Simulation summary

Compound, System, Theory, Remark, "Unrelaxed binding energy of HfF (cost of removal as a neutral unit, all atoms fixed) [eV]"
fluorinated m-HfO2(-111) slab with F coverage of 18.3 nm⁻², "recoil ejection of HfF from the surface, kick 25° from the outward normal at a random open azimuth to the group HfF as a whole, which has 3 Hf-O and 4 Hf-F bonds to the surface and whose Hf lies 1.78 Å below the highest atom, 1.31 nm² cell at 0 K", HSE06 on r2SCAN geometries, not checked against measurements, 20.13